First-principles data

| Formula | Case | Method | Remark | Core-level Hf 4f7/2 binding-energy shift (relative to the substrate's own line) [eV] | Initial-state part of the Hf 4f7/2 shift (relative to the substrate's own line) [eV] | Final-state (screening) part of the Hf 4f7/2 shift (relative to the substrate's own line) [eV] |
|---|---|---|---|---|---|---|
| fluorinated m-HfO2(-111) slab with 18.3 F atoms per nm² of surface | surface Hf atom (bonded to 5 F and 3 O; 2.0 Å below the adsorbate-free surface's top heavy atom) beside intact adsorbed SiMe3(OMe), coverage 0.76 per nm² | r2SCAN ΔSCF on r2SCAN+rVV10 geometries | its lab check passed, but had no case like this; the surface is metastable, as it has a lower form; a bond of the surface opens; less sure for a transition metal in a compound | 0.78 | 0.45 | 0.33 |